{"compound": "WV", "space_group": "#221", "method": "GGA-PBEsol", "heat of formation [eV atom⁻¹]": -0.09}
{"compound": "Ag2CS3", "space_group": "P21/m", "method": "HSEsol", "theoretical bandgap [eV]": 0.65}
{"compound": "SnAgSb", "space_group": "#216", "system": "+2.25% uniaxial strain along [001]", "method": "vdW-DF2", "remark": "doubtful", "softest optical mode frequency at q = 0 (negative if unstable) [cm^-1]": -35.66}
{"compound": "AlNaSbH", "space_group": "#160", "method": "r²SCAN", "density ρ [g cm⁻³]": 3.042, "mean distance to the closest neighbouring atom [angstrom]": 2.145, "cell length a [angstrom]": 4.285, "lattice parameter c [angstrom]": 17.79, "mean distance d_avg of the 3 nearest atoms from the Na site [angstrom]": 2.633}
{"compound": "ordered Ba₀.₅Sr₀.₅NbO₃", "space_group": "#225", "method": "r²SCAN", "heat of formation [eV atom⁻¹]": -3.10}
{"compound": "TiAsH", "space_group": "#216", "method": "MACE-MPA-0 (machine-learned potential)", "softest optical mode frequency at q = 0 (negative if unstable) [cm^-1]": -153.0}
{"compound": "ordered ZnS₀.₅Se₀.₂₅Te₀.₂₅", "space_group": "#82", "method": "GGA-PBEsol", "θD from the mean sound velocity [K]": 290.2}
{"compound": "wurtzite MgTe", "system": "-3% uniaxial strain along [11-20]", "method": "LDA", "E_strained − E_unstrained [meV/atom]": 3.241, "applied uniaxial stress (σ > 0 for tension) [GPa]": -1.078}